{"compound": "beta-krypton(II) fluoride", "method": "r2SCAN+D3(BJ)", "lowest optical-branch frequency at the BZ center (negative for an imaginary mode) [cm-1]": 34.06}
{"compound": "hexagonal yttrium sesquioxide", "space_group": "P-3m1", "system": "-1% strain applied along the [11-20] axis", "method": "PET-OMat-S+D3(BJ) (machine-learned potential)", "ΔE vs. the undeformed cell [meV per atom]": 0.301, "longitudinal stress in uniaxial tension (+) or compression (−) [GPa]": -0.717}
{"compound": "CuTa3Nb2Ru6", "space_group": "P4mm", "method": "SevenNet-l3i5 (machine-learned potential)", "lowest optical-branch frequency at the BZ center (negative for an imaginary mode) [cm-1]": -77.84}
{"compound": "SrCoPdO6", "space_group": "P-31m", "system": "+2% strain applied along the [0001] axis", "method": "WC", "largest atomic spin magnetic moment [Bohr magnetons]": 1.160}
{"compound": "tristrontium dibismuthide", "space_group": "R-3c", "method": "DFT (r2SCAN)", "conduction-band effective mass [m_e]": 0.15}
{"compound": "CuHg2AlSe4", "space_group": "Cm", "method": "PET-OMAD-S (machine-learned potential)", "lowest optical-branch frequency at the BZ center (negative for an imaginary mode) [cm-1]": 15.68}
{"compound": "Hf2FeSi", "space_group": "Cmcm", "method": "DFT (PBEsol)", "average volume per atom [Å^3/atom]": 15.9}
{"compound": "lithium aluminum diselenide", "space_group": "R3m", "method": "PBEsol+D3(BJ)", "direction-averaged hole mass m_h (harmonic mean) [m_e]": 0.617}
{"compound": "Ru5Mo3", "space_group": "P4/mmm", "system": "lattice fixed to that of W5Mo3", "method": "SevenNet-l3i5 (machine-learned potential)", "isotropic shear modulus μ (Hill approximation) [GPa]": 37.72, "VRH-averaged elastic modulus E [GPa]": 105.1, "elastic modulus C11 [GPa]": 200.9, "elastic modulus C12 [GPa]": 158.7, "elastic modulus C13 [GPa]": 150.0, "elastic modulus C33 [GPa]": 174.5}
{"compound": "TiNi3", "space_group": "Pmmn", "method": "PET-OMat-S (machine-learned potential)", "remark": "without LO-TO splitting", "top zone-centre optical mode [cm-1]": 279}
{"compound": "ScPt2Pb", "space_group": "Cmcm", "method": "MACE-MPA-0 (machine-learned potential)", "lowest optical-branch frequency at the BZ center (negative for an imaginary mode) [cm-1]": 49.73}
{"compound": "C10H4Cl2N4S4", "space_group": "P2_1/c", "method": "rVV10", "conduction-band effective mass [m_e]": 0.72}
{"compound": "BaOsSbO6", "space_group": "P312", "method": "HSE12s", "net spin moment [Bohr magnetons per atom]": 0.33}
{"compound": "Fe3Ni", "space_group": "Immm", "method": "DFT (PBEsol)", "density of states N(E) averaged over approximately E_F ± 0.2 eV [states/eV per atom]": 1.081, "average Fermi velocity [10⁵ m/s]": 2.555, "spin polarization near the Fermi level [%]": -47.47, "largest atomic spin magnetic moment [Bohr magnetons]": 2.549, "E_MCA (positive: easy axis, negative: easy plane) [meV per atom]": -0.003, "MAE density (easy axis if positive) [MJ/m³]": -0.050}
{"compound": "MoMnAs", "space_group": "P4/nmm", "system": "-3% strain applied along the [100] axis", "method": "EV93", "density of states N(E) averaged over approximately E_F ± 0.4 eV [states/eV per atom]": 0.656, "largest atomic spin magnetic moment [Bohr magnetons]": 3.203}
{"compound": "Mg4La4BiSb3O2", "space_group": "Amm2", "method": "r2SCAN+D3(BJ)-ATM", "ΔE_f [eV atom⁻¹]": -1.51}
{"compound": "FeCo3", "space_group": "Pm-3m", "method": "DFT (PBEsol)", "unit-cell edge length a [Å]": 3.492}
{"compound": "RhSn", "space_group": "R-3m", "method": "PET-MAD-S 1.6 (machine-learned potential)", "energy difference ΔE with respect to the P213 phase [meV per atom]": 168.5}
{"compound": "CsNa2Sb", "space_group": "Fm-3m", "method": "OFR2", "average volume per atom [Å^3/atom]": 31.4}
{"compound": "MoMnFeZn", "space_group": "F-43m", "method": "PET-OMat-S (machine-learned potential)", "K_0 [GPa]": 204}
{"compound": "RbBaHgBi", "space_group": "F-43m", "method": "RPA@r2SCAN", "ΔE_f [eV atom⁻¹]": -0.69}
{"compound": "C6H3Cl3", "space_group": "C2/c", "system": "-2.4% biaxial strain in the (001) plane", "method": "HSE06+D3", "maximum first-shell bond length around hydrogen [Å]": 1.081, "(001) out-of-plane strain [%]": 2.808}
{"compound": "CsHg4Bi3", "space_group": "P4/mmm", "method": "PET-OMat-S (machine-learned potential)", "average volume per atom [Å^3/atom]": 34.8}
{"compound": "Si2ZrGeO8", "space_group": "I-42m", "method": "HSE06@PBE", "theoretical energy band gap [eV]": 5.41}